DFT results

| Crystal | Space group | System | Functional | Remark | Result |
|---|---|---|---|---|---|
| cubic IrRhZnGa intermetallic | F-43m | palladium atom occupying an iridium lattice site, 25% Pd | r²SCAN+SOC | - | mean density of states in a window of roughly ±0.4 eV centred on E_F 0.221 states/eV per atom |
| Zr4CuSe4S4 | I-4m2 | - | LDA | - | mean density of states in a window of roughly ±0.4 eV centred on E_F 0.319 states/eV per atom |
| hexagonal lanthanum indium antimonide La10In3Sb3 | P-62m | - | r2SCAN | - | mean density of states in a window of roughly ±0.4 eV centred on E_F 1.035 states/eV per atom |
| Pt6Ir4AlCo | Amm2 | - | PBEsol | not the ground state | mean density of states in a window of roughly ±0.4 eV centred on E_F 1.248 states/eV per atom; near-E_F spin polarization -10.52 %; max. atomic spin moment m_s 1.727 Bohr magnetons; formation energy referenced to the Cmmm phases of Pt3Ir2Al and Pt3Ir2Co 1.925 meV atom⁻¹ |